Simulation summary

Formula  Space group  Functional  ΔHf [eV per atom]
CaOsCoC2  I-4m2, no. 119  PBEsol  0.06